{"compound": "N2H4* dissociation to NH2NH* and H* on Rh(211) with 1.7 preadsorbed methylcyclopentadienyl groups per nm²", "system": "in-plane cell area 1.78 nm²", "method": "optB88-vdW//rev-vdW-DF2", "remark": "the same calculation in rev-vdW-DF2 missed its lab check on clean surfaces' barriers; the layer has a lower arrangement that the search missed; any barrier to entering the layer is left out", "apparent activation energy relative to the gas-phase reactant [eV]": -0.79}